bare cubic TaN(100), distorted, N atom (in C12H30N4W; bonded to 2 C and W) of reacted W(NtBu)2(NMe2)2 (split into C10H24N3W (on N and Ta) and C2H6N (on Ta)), coverage 0.65 per nm² by r2SCAN on r2SCAN+rVV10 geometries (remark: the thin slab distorts; the surface is metastable, as it has a lower form; other products may be lower; the hole is probably overscreened in this small cell) => Bader charge of N (with the core hole, counting its charge) -1.18 e, adsorbate's gain of Bader electrons with the core hole (which overstates the charge transfer) 0.72
silicon vacancy on the silicon-terminated (112) face of MoSi2 (C11b), as-cleaved surface cell kept, top atoms shifted to the lowest minimum found by RPBE (remark: the same calculation in r2SCAN missed its lab check on pure metals' adatoms; may depend on the cell's size; this form of the face wouldn't be stable in equilibrium) => migration barrier (along [11-1]) 0.94 eV, migration barrier (across [11-1]) 0.20 eV
Al2O3/Al0.25Ga0.75N(0001) interface, Ga atom (bonded to 3 N at 1.87 to 1.88 Å; 2.4 Å from the defect's centre; 3.3 Å into the Al0.25Ga0.75N from the interface at the Ga face (0001) of Al0.25Ga0.75N) at an N vacancy (charge +3; 4.0 Å into the Al0.25Ga0.75N from the interface at the Ga face (0001) of Al0.25Ga0.75N) in a stack by PBEsol ΔSCF on HSE06 geometries (remark: atoms' shifts narrowly missed their lab check; one small model of the interface; the glass has partly ordered) => core-level Ga 2p binding-energy shift (relative to the same atom without the defect) 1.74 eV, initial-state part of the Ga 2p shift (relative to the same atom without the defect) 2.01 eV, final-state (screening) part of the Ga 2p shift (relative to the same atom without the defect) -0.27 eV
gaseous CoClBr, name: bromochlorocobalt by binary-encounter-Bethe (BEB) theory on G0W0 levels//ωB97X-D3(BJ) (remark: not checked against measurements) => total electron-impact ionization cross section at 12 eV 0.196 Å², total electron-impact ionization cross section at 15 eV 1.75 Å², total electron-impact ionization cross section at 20 eV 4.22 Å², total electron-impact ionization cross section at 30 eV 7.39 Å², total electron-impact ionization cross section at 50 eV 9.91 Å², total electron-impact ionization cross section at 70 eV 10.4 Å²
the reaction SiH2Cl2* → SiH2Cl* + Cl* on Si-terminated tetragonal WSi2(112) precovered with 14.5 Si per nm², 1.24 nm² cell by harmonic transition-state theory on RPBE//rev-vdW-DF2 (remark: the surface itself rearranges; the layer rearranges into a lower form than its reference; an adsorbed state may be short-lived; the search may have missed a lower arrangement of the layer) => log10 of the forward rate constant in s⁻¹ (200 °C) 5.5, log10 of the forward rate constant in s⁻¹ (300 °C) 6.6, log10 of the forward rate constant in s⁻¹ (400 °C) 7.4
CaMgSi2O6 (amorphous), reaction Ca-O + HF → Ca-F + H-O of one molecule with one Ca-O bond, one representative 2.26 Å Ca–O bond, attacked Ca bonded to 6 O, leaving O bonded to 1 Si and 3 Ca at 90°, 117° and 127° to the bond, product state by r2SCAN+rVV10 (remark: a learned potential made the glass; other bonds change too; the molecule falls apart with no barrier; the attacked bond doesn't fully break) => Bader charge of the attacked Ca 1.64 e, Bader charge of the leaving O -1.52 e, Bader charge of the molecule's F -0.83 e, Bader charge of the transferred H 0.68 e
zinc-blende gallium(III) phosphide, antimony substituting for gallium, total magnetization (μB): 1 for q = +1, 0 for q = 0 by r2SCAN (remark: this method missed its lab check) => transition level above valence band (+1/0) 1.11 eV, transition level below conduction band (+1/0) 0.74 eV
Se on S's site beside a vacancy of S in the same plane in free-standing monolayer 2H-WS2 by r2SCAN+rVV10 (remark: such values missed their lab check) => transition level above valence band (0/-1) 1.79 eV, transition level below conduction band (0/-1) 0.18 eV, transition level relative to the vacuum level (0/-1) -4.16 eV
InAl3P4 in P-43m, No. 215, gadolinium substituting for aluminum, ordered structure, atoms exchanged with the bulk elements by rev-vdW-DF2 with HSE06 band edges (remark: not converged with the cell's size; the guest's 4f shell is frozen; not checked against measurements) => formation energy with Fermi level in mid gap 0.18 eV, most stable charge with Fermi level in mid gap 0.00 e
H/Si(001)-(2×1) surface, reaction CH3(g) + H* → CH4(g) (abstraction by a radical) at a surface Ge atom next to Ge, 2.36 nm² supercell by r2SCAN+rVV10 (remark: its k-points omit Γ, so the gap may be too wide) => highest occupied level of the slab (before the step, relative to vacuum) -5.38 eV, lowest unoccupied level of the slab (before the step, relative to vacuum) -3.39 eV, highest occupied level of the slab (after the step, with any gaseous product gone, relative to vacuum) -5.11 eV
amorphous indium-gallium oxide (1:5 In:Ga), O atom (bonded to 3 Ga at 1.85 to 1.98 Å), pristine structure from quench run 7 by LAK on r2SCAN geometries (remark: such values missed their lab check; a learned potential made the glass) => quadrupole coupling C_Q of ¹⁷O 5.07 MHz
the gas-phase dissociative ionization e⁻ + GaCl2(iPr-amd) → GaCl2⁺ + iPr-amd + 2 e⁻, iPr-amd: N,N'-diisopropylacetamidinato by ωB97M-V//ωB97X-D3(BJ) (remark: not checked against measurements) => thermochemical threshold energy at 0 K 12.39 eV